vdW-DF run on rhombohedral CaTi₄O₈ (R3̄m) finished: density of states within about 0.4 eV of the Fermi level = 0.484 states/eV per atom